Simulation summary

We ran the RPA on formation and cohesion (on r²SCAN's orbitals) on face-centered cubic lanthanum metal and found that its compound formation energy from RPA total energies is 0.00 eV per atom.
We ran the RPA on formation and cohesion (on r²SCAN's orbitals) on Ta2SrK2O7 in I4/mmm and found that its compound formation energy from RPA total energies is -2.983 eV per atom.
When Au2NbTi3C2 in P3m1 is calculated with the RPA on formation and cohesion (on r²SCAN's orbitals) (remark: from hcp Ti), the compound formation energy from RPA total energies is -0.61 eV per atom.
When CdNH2I in Pmma is calculated with the RPA on formation and cohesion (on r²SCAN's orbitals), the compound formation energy from RPA total energies is -0.37 eV per atom and the E_coh (RPA) is 2.70 eV per atom.
When spinel SnInCuS4 in Imma is calculated with the RPA on formation and cohesion (on r²SCAN's orbitals) (remark: from white Sn), the compound formation energy from RPA total energies is -0.62 eV per atom.